Calculated properties

gold mercury sulfide AuHgS in C2/m, (001) face, thickness t = 19.4 Å | DFT (LDA) (remark: doubtful: it includes the strain energy of another functional's geometry) | surface energy per unit area 0.73 J/m²